First-principles data

## clean Mo(110), reaction EtOH → OEt* + H* (by O-H scission; EtOH = ethanol), 1.12 nm² cell
optB88-vdW//r2SCAN+rVV10 results
remark: not checked against measurements
ΔE, separated reactants → adsorbed products: -2.53 eV